According to r2SCAN+rVV10, P63/mmc InGaO3(0001) on Fd-3m Si(111) has a smallest cross-interface atomic separation of 1.70 Å.
At the r2SCAN with hybrid band edges level, a Si0.9Sc0.1O1.95 gate dielectric on GaN (remark: a learned potential made the glass; this method failed a lab check: barrier for electrons) shows a conduction band offset (CBO, barrier for electrons) of 3.932 eV.